First-principles data

compound, space group, theory, remark, heat of formation [eV per atom], measured
Ta3C2N, Ama2, rVV10, doubtful: it includes the strain energy of another functional's geometry, -0.51, -
hexagonal Ga2S3, P61, DFT-HSE06, -, -0.79, Ga2S3 (Cc): formation enthalpy -122.8 kcal/mol (298 K)
Ba4Si2Te5S3, P1, DFT (LDA), doubtful: it includes the strain energy of another functional's geometry, -1.29, -
TlCdFBr2, P21/m, r2SCAN+rVV10, -, -1.54, -